compound	space group	system	method	remark	isotropic ¹¹⁵In hyperfine coupling a [MHz]	axial ¹¹⁵In hyperfine coupling b (A∥ = a + 2b) [MHz]
bixbyite In2O3	Ia-3	C on O's site, charge +3, spin 1/2, about C1 symmetry, nucleus: In with 5 O at 2.09 to 2.18 Å, 4.19 Å from the atom with the most spin	DD-PBE0 on HSE06 geometries	this charge is never the stable one; the isotropic part lacks core polarization	57.7	2.04